Simulation summary

Formula & Symmetry & Functional & Mean density of states in a window of roughly ±0.2 eV centred on E$_F$ [states/eV per atom] \\
\hline
orthorhombic Au$_3$In$_5$Sn & Imm2 & vdW-DF3-opt1 & 0.341 \\